C7H6N4Se (P-1) / rVV10 / heat of formation: 0.09 eV per atom
TaNb2Si2 (P4/mbm) / TM (remark: doubtful: it includes the strain energy of another functional's geometry) / heat of formation: -0.79 eV per atom
BiCuCa (P6$_{3}$/mmc) / SOGGA / heat of formation: -0.47 eV per atom
indium suboxide (In$_{2}$O) (P-3m1) / r²SCAN+rVV10 (remark: doubtful: it includes the strain energy of another functional's geometry) / heat of formation: -0.79 eV per atom
CdBa$_{2}$Te$_{3}$ (Pnma) / GGA-PBEsol / heat of formation: -1.33 eV per atom
SrCdO2 (#123) / DFT-LDA (remark: doubtful: it includes the strain energy of another functional's geometry) / heat of formation: -2.09 eV per atom
MoNbTe$_{4}$ (Amm2) / r²SCAN+rVV10 / heat of formation: -0.40 eV per atom
SnIn$_{4}$Ca$_{5}$ (P4/mmm) / DFT-LDA (remark: doubtful: it includes the strain energy of another functional's geometry) / heat of formation: -0.57 eV per atom
SnTl$_{2}$Br$_{6}$ (Fm-3m) / WC (remark: doubtful: it includes the strain energy of another functional's geometry) / heat of formation: -0.85 eV per atom
Sc2AlSi2 (Immm) / RPA@r²SCAN / heat of formation: -0.67 eV per atom
RuCuZn2 (Fm-3m) / GGA-PBEsol / heat of formation: -0.01 eV per atom
Cu$_{9}$NiPt$_{2}$ (Cmmm) / PET-OMat-S (machine-learned potential) / heat of formation: -0.09 eV per atom
CrRh6Ag (P4/mmm) / SevenNet-l3i5 (machine-learned potential) / heat of formation: 0.01 eV per atom
Pt$_{2}$VMoTe$_{8}$ (P2) / rev-vdW-DF2 / heat of formation: -0.25 eV per atom
Co$_{2}$TaY$_{2}$ (Immm) / SevenNet-0 (machine-learned potential) / heat of formation: -0.13 eV per atom
WRu2Co (Pmm2) / SevenNet-l3i5 (machine-learned potential) / heat of formation: 0.01 eV per atom